Calculated properties

PBEsol on HSE06 geometries gives a substitutional Cu dopant (Cu_C) in cubic C (space group Fd-3m) (charge -1, spin 1, about C2v symmetry, nucleus: C with 3 C at 1.50 Å and 1 Cu at 1.81 Å, 1.81 Å from the atom with the most spin, mean of 2 alike) a carbon-13 contact hyperfine coupling of 31.0 MHz, a ¹³C anisotropic hyperfine parameter b (A∥ = a + 2b) of 19.1 MHz and an integrated spin magnetization in the atom's Voronoi volume of 0.312 electrons.
r2SCAN on HSE06 geometries predicts that a defect pair of the N interstitial and the O interstitial (N_i–O_i) in 4H-SiC (4H polytype, charge 0, spin 1/2, about Cs symmetry, nucleus: C with 4 Si at 1.84 to 1.93 Å, 3.14 Å from the atom with the most spin, mean of 2 alike) (remark: this charge is never the stable one; in a test radical the isotropic part was over 25% off the all-electron value) has a carbon-13 contact hyperfine coupling of 30.0 MHz and a ¹³C anisotropic hyperfine parameter b (A∥ = a + 2b) of 4.50 MHz.